compound	system	theory	remark	segregation energy from the same sort of site in bulk NiAl (negative if bound) at the most stable site [eV]
Mg-decorated Σ9 [1-10] (221) symmetrical tilt GB in CsCl-type NiAl (Mg on Ni sites)	1.35 solute atoms per nm²	r²SCAN	not checked against measurements; a lower structure may exist	-0.63